Simulation summary

compound & symmetry & functional & ε_2 at 0.5 eV excluding the intraband (Drude) term & ε_2 at 0.75 eV excluding the intraband (Drude) term & ε_2 at 1 eV excluding the intraband (Drude) term & ε_2 at 1.25 eV excluding the intraband (Drude) term & ε_2 at 1.5 eV excluding the intraband (Drude) term & ε_2 at 2 eV excluding the intraband (Drude) term \\
\hline
tetragonal BaPdAuGaSn & P4/nmm & r2SCAN & 69 & 40 & 25 & 25 & 22 & 12 \\